First-principles data

With DFT-LDA, we obtain for Sb replacing Te (SbTe) (next to 2 Ti and 1 Zr) in ZrTiSe3Te (Pm) (1-in-4 replacement) a density of states within about 0.4 eV of the Fermi energy of 0.416 states/eV per atom.
With DFT-LDA, we obtain for Co replacing Ru (CoRu) in NbRuNiAl (I-4m2) (1-in-8 replacement) a density of states within about 0.4 eV of the Fermi energy of 0.728 states/eV per atom, a net magnetic moment of the simulation cell (spin only) of 0.001 μ_B and a largest single-site spin moment (m_max) of 0.001 μ_B.
Calculations on the (010) surface of GaAlAsSb (Pmc21) (14.4 Å film) with HSE06 hybrid DFT yield an ionization potential (IP) of 4.99 eV.
With DFT (PBEsol), we obtain for a neutral Rb vacancy (VRb) in Rb2GeAs2 (Ibam) (30-site supercell, all Δμ = 0 relative to the elemental phases) a formation enthalpy of 1.90 eV.
Calculations on Co3Ag2Cu2 (I4mm) with DFT (PBEsol) yield a lattice parameter a of 2.639 angstrom, a lattice parameter c of 25.22 angstrom, a mass density of 9.823 g/cc, a mean NN distance of 2.488 angstrom and a shortest interatomic distance d_min of 2.348 angstrom.
Calculations on ordered SnTe0.5Se0.5 (P4/mmm) with SevenNet-l3i5 (machine-learned potential) yield a highest phonon frequency at q = 0 for the cell used in the calculation of 88.04 cm-1.
Calculations on Ba4V2Se5S3 (P1) with PET-OMat-S (machine-learned potential) yield a heat of formation of -1.52 eV/atom.
With r2SCAN meta-GGA, we obtain for AlGeO3 (P-31m) a volume of 11.6 Å^3/atom.